Computed values

We ran PBEsol on Nb4V3Mn11 (P-3m1) (remark: the magnetic order is undecided) and found that its magnetic moment is 0.1 μB per atom.